compound  symmetry  functional  remark  result
TmPt2Si  Pnma  r²SCAN  -  plasma frequency 3.03 eV; rms Fermi velocity 4.11 ×10⁵ m/s; resistivity times mean free path 23.3 ×10⁻¹⁶ Ω m²; lowest plasma frequency 2.43 eV; highest plasma frequency 3.29 eV; resistivity times mean free path along best axis 19.5 ×10⁻¹⁶ Ω m²
monoclinic Cs2PbSSe2  C2/m, #12  r2SCAN+rVV10  -  mean Bader charge (Cs) 0.81 e; mean Bader charge (Pb) 1.03 e; mean Bader charge (Se) -0.88 e; mean Bader charge (S) -0.89 e
monoclinic C16H16BrF3O2  P2_1, #4  r2SCAN+rVV10 shifted to the HSE06 gap  -  onset of direct absorption at 1 per μm 4.14 eV; calculated onset above band gap 0.05 eV; onset of direct absorption at 10 per μm 4.17 eV; direct absorption at 589 nm 0.00 per μm; efficiency of an ideal solar cell 0.5 μm thick by direct absorption 0.0 %
hexagonal B2GaInNb4  P-6m2, #187  r²SCAN  -  energy of formation -0.50 eV/atom
cubic AgCa2Pd  Fm-3m, #225  r²SCAN  -  absorption of a small sphere in water (400 to 700 nm) 41 μm²/μm³; absorption of a small sphere in water (700 to 1350 nm) 4.6 μm²/μm³
BaMg2RhIn  P4/mmm  r²SCAN  -  electrons per atom (filled shells, In 5p) 2.9; band centre from the Fermi level (filled shells, In 5p) -1.88 eV
orthorhombic Cl3FK2Pt  Amm2, #38  r2SCAN+rVV10  -  volume 24.4 Å³/atom
triclinic C14H18O2  P-1, #2  r2SCAN+rVV10 shifted to the HSE06 gap  -  onset of direct absorption at 1 per μm 4.04 eV; calculated onset above band gap 0.09 eV; onset of direct absorption at 10 per μm 4.99 eV; direct absorption at 589 nm 0.00 per μm; efficiency of an ideal solar cell 0.5 μm thick by direct absorption 0.0 %
hexagonal BaIn2Pt3  P6/mmm, #191  r²SCAN  -  states at Fermi level with spin-orbit coupling 0.27 per eV per atom
tetragonal CuGa2Pd4Sc  P4/mmm, #123  r²SCAN  -  states at the Fermi level 0.46 per eV per atom
cubic Co2CrSi  Fm-3m, #225  r²SCAN  metallic, and in good metals electrons carry most of the heat  bulk over shear modulus 2.15; longitudinal sound speed 7.26 km/s; transverse sound speed 3.89 km/s; mean sound speed 4.34 km/s; Debye temperature 583 K; minimum lattice thermal conductivity 1.7 W/(m K)
hexagonal AgCoO2  P6_3/mmc, #194  r2SCAN+U  -  shear modulus 59.8 GPa; Young's modulus 162 GPa; Poisson ratio 0.36; density 7.57 g/cm³; hydrostatic bulk modulus 185 GPa; universal anisotropy index 6.2
orthorhombic CaF8Na2Sr  Imm2, #44  HSE06  -  sizes of the largest moments within atomic spheres (F) 0.28 μB
hexagonal GaMgN2Ti4  P-6m2, #187  r²SCAN  -  states at the Fermi level per eV per atom of its element (Ti 3d) 0.93; states at the Fermi level per eV per atom of its element (Ga 4s) 0.014; states at the Fermi level per eV per atom of its element (Ga 4p) 0.12; states at the Fermi level per eV per atom of its element (N 2p) 0.039
RbCdGeAs2  P-1  r2SCAN+rVV10  -  electrons per atom (filled shells, Rb 4p) 6.0; band centre from the valence band top (filled shells, Rb 4p) -11.64 eV; electrons per atom (filled shells, Cd 4d) 10; band centre from the valence band top (filled shells, Cd 4d) -8.58 eV; electrons per atom (filled shells, Ge 4s) 1.3; band centre from the valence band top (filled shells, Ge 4s) -8.91 eV
hexagonal MoNi5  P-62m, #189  r²SCAN  -  shear modulus 78.8 GPa; Young's modulus 213 GPa; Poisson ratio 0.35; density 9.64 g/cm³; hydrostatic bulk modulus 241 GPa; universal anisotropy index 0.31